At the r2SCAN meta-GGA level, Sc$_6$Mn$_3$Al$_2$GaC$_3$ (space group C2/m) shows a mean interatomic distance between gallium and its 12 nearest neighbouring atoms of 3.016 Å and a mean interatomic distance between aluminum and its 12 nearest neighbouring atoms of 3.025 Å.

According to DFT (PBEsol), Sc$_2$Cu$_2$Sn(101) surface (space group P4/mbm) (thickness t = 4.7 Å) has a surface energy σ of 1.6 J m-2.

According to r2SCAN+D3(BJ), P substituting for S (site 4 of 10) in Hf2Zr2NbS10 (space group P3m1) (1 in 30) has a DOS within ~0.4 eV of E$_F$ of 0.271 states/eV per atom.

At the r2SCAN meta-GGA level, Sc$_6$As$_2$S(010) surface (space group C2/m) (thickness t = 5.6 Å) shows a mean nearest-neighbour (NN) spacing of 2.622 Å, a film thickness t from the outermost nuclear positions of 4.000 Å and a minimum interatomic distance of 2.464 Å.

According to DFT (PBEsol), ordered In$_{0.75}$Al$_{0.25}$As(11$\bar{2}$0) surface (space group P3m1) (thickness t = 6.3 Å) has an E$_{vac}$ − E$_{CBM}$ of 4.3 eV.

At the HSE06 hybrid DFT level, the (001) surface of BaH4O2Br2 (space group C2/c) (15.2 Å film) shows a film thickness t from the outermost nuclear positions of 15.29 Å and a minimum interatomic distance of 0.962 Å.

According to DFT (PBEsol), the point defect N$_{O}$ (next to 4 Sm) in Sm$_2$Ru$_2$O$_7$ pyrochlore (sublattice concentration 1/28) has an a-axis lattice constant of 10.18 Å, an average distance from the dopant site to its 4 nearest neighbors of 2.185 Å and an atomic volume change ΔΩ/Ω$_0$ of -0.120 %.

At the DFT (PBEsol) level, the neutral point defect Ni$_{Mn}$ in Mn$_2$Ni$_5$Si (space group Pbam) (supercell of 32 atoms) shows a mean outward relaxation of the nearest neighbours around the defect of -0.015 Å and a maximum atomic displacement in the host lattice of 0.089 Å.

According to r2SCAN meta-GGA, chromium antimony trisulfide (space group Pnma) has a magnetic moment per atom of 0.6 μB/atom.

According to HSE06 hybrid DFT, CuAu$_2$Te$_4$ (space group C2/m) has a DOS within ~0.2 eV of E$_F$ of 0.391 states/eV per atom.

At the optPBE-vdW level, ordered Sc$_{0.4}$In$_{0.6}$N(11$\bar{2}$0) surface (space group R3m) (thickness t = 3.5 Å) shows an E$_{vac}$ − E$_{CBM}$ of 3.4 eV.

At the rMS-RPBEl level, a neutral Mo vacancy in Zr2WMoC4 (space group P2/m) (32-atom cell) shows a DOS within ~0.4 eV of E$_F$ of 0.310 states/eV per atom.